Calculated properties

Li2SrSe2 (P-3m1), (11-20) surface, 8.6 Å film by HSE06 hybrid DFT => surface formation energy 0.55 J/m²
LaNi3Zn2 (110) surface (Cmcm), 18.4 Å thin film by WC (remark: doubtful: it includes the strain energy of another functional's geometry) => surface formation energy 1.73 J/m²
NaCl-type GaN (110) surface, 7.5 Å thin film by PET-OMAD-S (machine-learned potential) => surface formation energy 1.94 J/m²
ScAg8 (110) surface (I4/mmm), 18.3 Å thin film by BLYP => surface formation energy 0.58 J/m²
NbNi (110) surface (P4/mmm), 13.4 Å thin film by DFT (PBEsol) => surface formation energy 2.48 J/m²
GaAl4N2P3 (100) surface (I-4m2), 7.2 Å thin film by r2SCAN+D3(BJ) => surface formation energy 1.11 J/m²
VRh (100) surface (Cmmm), 17.3 Å thin film by r2SCAN meta-GGA => surface formation energy 3.12 J/m²
chlorargyrite (AgCl), (001) surface plane, 10.9 Å thin film by TPSS (remark: doubtful: it includes the strain energy of another functional's geometry) => surface formation energy 0.10 J/m²
Nb3B2 (101) surface (P4/mbm), 7.2 Å thin film by DFT (PBEsol) => surface formation energy 3.60 J/m²
CaInO2Cl (100) surface (C2/m), 10.8 Å thin film by HSE06 hybrid DFT => surface formation energy 0.75 J/m²
Zr6C3N2 (110) surface (C2/m), 4.7 Å thin film by SevenNet-l3i5 (machine-learned potential) => surface formation energy 1.93 J/m²
PdAl4Si (I41/amd), (110) surface, 8.4 Å film by TM (remark: doubtful: it includes the strain energy of another functional's geometry) => surface formation energy 1.32 J/m²
Ta4W3 (010) surface (Cm), 6.4 Å thin film by DFT (PBEsol) => surface formation energy 3.69 J/m²
Zr3PtPd2Zn3 (10-10) surface (P-62m), 6.2 Å thin film by PET-OMat-S (machine-learned potential) => surface formation energy 1.65 J/m²
GaAl3P2As2 (11-20) surface (P3m1), 5.9 Å thin film by DFT-LDA (remark: doubtful: it includes the strain energy of another functional's geometry) => surface formation energy 0.94 J/m²
ScGe2 (Cmcm), (100) surface, 5.8 Å film by r2SCAN meta-GGA => surface formation energy 1.56 J/m²
Sr2AsCl (11-20) surface (R-3m), 6.7 Å thin film by HSE06 hybrid DFT => surface formation energy 0.74 J/m²
YScPt2 (110) surface (Fm-3m), 4.8 Å thin film by HSEsol (remark: doubtful: it includes the strain energy of another functional's geometry) => surface formation energy 1.12 J/m²
Co2PtNi (I4/mmm), (100) surface, 7.2 Å film by DFT (PBEsol) => surface formation energy 2.65 J/m²
SrYSe2F (100) surface (P4/nmm), 8.1 Å thin film by HISS (remark: doubtful: it includes the strain energy of another functional's geometry) => surface formation energy 0.70 J/m²
BaMgAu (101) surface (P4/nmm), 4.0 Å thin film by HSE06 hybrid DFT (remark: doubtful: it includes the strain energy of another functional's geometry) => surface formation energy 0.59 J/m²
RbHgBr3 (001) surface (C2/m), 5.1 Å thin film by DFT (PBEsol) => surface formation energy 0.06 J/m²
Hg2SeTe (Pmn21), (100) surface, 13.4 Å film by PBEsol+D3 (remark: doubtful: it includes the strain energy of another functional's geometry) => surface formation energy 0.38 J/m²
CaAuAs (11-20) surface (P63mc), 4.4 Å thin film by DFT-LDA (remark: doubtful: it includes the strain energy of another functional's geometry) => surface formation energy 1.04 J/m²